[DFT-PBEsol] Ga2 O5 Zn2 (space group R3m): directionally averaged hole effective mass (harmonic mean) = 1.160 m_e